Simulation summary

r²SCAN+rVV10 run on β-Si3N4(0001) with NH2 and NH coverages of 6.0 and 6.0 nm⁻², etch step (*N)2(*NH)SiCl + HF(g) → (*N)2SiClF···*NH2 (HF adding across the Si-N back bond (to *NH)), cell area 1.50 nm² (remark: this method missed its lab check on barriers) finished: forward barrier from the adsorbed state = 1.50 eV, barrier height relative to the separated reactants = 0.75 eV, backward barrier = 0.57 eV
RPBE//r²SCAN+rVV10 run on clean Si(001)-2×1, reaction BH3(g) → BH2* + H* (dissociative adsorption; BH2 goes to the Ge atom and H to the Si atom) at neighbouring atoms of two dimers in one row (bare Si and bare Ge), 2.36 nm² cell (remark: r2SCAN+rVV10 missed its lab check on barriers; a higher saddle may lie on the way; the saddle covers only a later part of the step) finished: Ea (relative to the adsorbed state) = 1.13 eV, transition state energy with respect to the isolated reactants = -0.50 eV, reverse activation barrier Ea(rev) = 0.33 eV
rev-vdW-DF2//r²SCAN+rVV10 run on low-cristobalite SiO2(101) carrying 4.9 single silanol (≡Si–OH) sites per nm², etch step (*O)3Ge(OH) + HF(g) + H2O(g) → (*O)3GeF + H2O(g) + H2O(g) (HF replacing OH, with H2O as the proton's relay; Ge in place of the reacting Si atom), cell area 1.63 nm² (remark: r2SCAN+rVV10 missed its lab check on barriers; a lower path may exist) finished: forward barrier from the adsorbed state = 0.72 eV, barrier height relative to the separated reactants = -0.55 eV, backward barrier from the surface-bound products = 0.54 eV, overall reaction barrier, taken as the greatest climb from any state to a later one on the energy profile including desorption = 1.20 eV
HSE06-D3(BJ)//r²SCAN+rVV10 with a ωB97M-V cluster correction run on (2×1)-reconstructed Si(100) surface with each dimer atom capped by a single F, etch step (*Ge)(*Si)SiF2 + HF(g) → (*Ge)SiF3 + *SiH (HF breaking the Si-Si back bond; once the site has reacted with 1 F2; Ge in place of one of the site's Si neighbours), cell area 1.18 nm² (remark: r2SCAN+rVV10 missed its lab check on barriers) finished: forward barrier from the adsorbed state = 1.62 eV, barrier height relative to the separated reactants = 1.32 eV, backward barrier = 2.62 eV, Ea,overall (largest value of later-state energy minus earlier-state energy) = 1.62 eV
r²SCAN+rVV10 run on a-Al2O3 with a surface OH coverage of 7.2 per nm², reaction O-H* + Hf(MeCp)2Me(OMe) → O-Hf(MeCp)2Me* + MeOH (Hf(MeCp)2Me(OMe) = methoxo(methyl)bis(methylcyclopentadienyl)hafnium), surface cell area 2.22 nm² (remark: this method missed its lab check on barriers; a lower path may exist; includes a rearrangement of the surface; one patch of a glass that a learned potential made; the slab has a lower form) finished: activation energy Ea referenced to the adsorbed state = 0.76 eV
ωB97M-V//r²SCAN+rVV10 run on a-HfO2 with a surface OH coverage of 6.7 per nm², reaction APTES → Si(OEt)2(C3H8N)* + OEt* (with further changes of bonds; APTES = (3-aminopropyl)triethoxysilane), surface cell area 1.19 nm² (remark: r2SCAN+rVV10 missed its lab check on barriers; a lower path may exist; one patch of a glass that a learned potential made) finished: activation energy Ea referenced to the adsorbed state = 0.83 eV, TS energy relative to separated reactants = -1.36 eV
rev-vdW-DF2//r²SCAN+rVV10 run on bare ruthenium(0001), reaction Hhfac → hfac* + H* (by O-H scission; Hhfac = hexafluoroacetylacetone (enol)), surface cell area 1.01 nm² (remark: r2SCAN+rVV10 missed its lab check on barriers) finished: activation energy Ea referenced to the adsorbed state = 0.74 eV, TS energy relative to separated reactants = -1.47 eV
rev-vdW-DF2//r²SCAN+rVV10 run on bare molybdenum(110), reaction Ta(NMe2)5 → Ta(NMe2)4* + NMe2* (Ta(NMe2)5 = pentakis(dimethylamido)tantalum), surface cell area 1.12 nm² (remark: r2SCAN+rVV10 missed its lab check on barriers; the adsorbed molecule has a nearly broken bond; the saddle covers only part of the step) finished: activation energy Ea referenced to the adsorbed state = 1.23 eV
r²SCAN+rVV10 run on stepped (000-1) surface of 4H-SiC (bilayer step height), all other surface sites capped by H, reaction SiCl2(g) → SiCl2* (addition to dangling bonds; the Si atom bridges the two sites) at two neighbouring atoms of a step's edge (bare Si and bare Si), 2.62 nm² supercell (remark: this method missed its lab check on barriers; a spin crossing wasn't calculated; no saddle was found) finished: barrier height with respect to the start of the path = 0.00 eV
HSE06-D3(BJ)//r²SCAN+rVV10 run on AlN(10-10) with Al-NH2 and N-H surface groups, one on each top Al and N atom, reaction N-AlMe(OiPr)* + NH3 → N-Al(NH2)(OiPr)* + CH4 (co-reactant's ligand exchange; following N-H* + AlMe2(OiPr) → N-AlMe(OiPr)* + CH4; the grafted Al is bonded to one N and one NH2 of the surface), 0.93 nm² supercell (remark: r2SCAN+rVV10 missed its lab check on barriers; a lower path may exist) finished: Ea (relative to the adsorbed state) = 2.24 eV, transition state energy with respect to the isolated reactants = 1.83 eV, backward barrier from the adsorbed products = 2.34 eV